We ran HSE06-D3(BJ)//r2SCAN+rVV10 on the reaction C-H* + RuO4 → C-(RuO4·H)* on model SiOCH: methylated a-SiO2, 2.8 Si-CH3 nm⁻², 1.4 OH nm⁻² (supercell area of 1.45 nm²) (remark: r2SCAN+rVV10 missed its lab check on barriers; one patch of a glass that a learned potential made; the slab may have a lower form) and found that its transition-state level, with the zero of energy at the separated reactants is 0.60 eV.